First-principles data

Crystal & Symmetry & System & Functional & Remark & Electronic DOS in a window of about ±0.2 eV centered on the Fermi energy [states/eV per atom] \\
\hline
TiIrSi$_2$ & Pmc2$_1$ & - & GGA-PBEsol & - & 0.611 \\
bcc In & - & (110) face, 8.1 Å thick layer & optB88-vdW & doubtful & 0.574 \\